Calculations on CH3CO(ads) on NiAl(100) with Al termination with rev-vdW-DF2 yield a shortest bond from adsorbate C to surface Al of 2.06 Å, a shortest bond from adsorbate O to surface Al of 1.90 Å, a C-H bond length within the adsorbate of 1.10 Å, a C-C bond length within the adsorbate of 1.51 Å and a C-O bond length within the adsorbate of 1.55 Å.

Calculations on CH3N(CH3)CHCH2 adsorbed on Al-terminated Ni2Al3(10-11) with rev-vdW-DF2 yield a shortest bond from adsorbate C to surface Al of 2.04 Å, a shortest bond from adsorbate N to surface Al of 2.11 Å, a C-C bond length within the adsorbate of 1.54 Å and a longest C-N bond length within the adsorbate of 1.55 Å.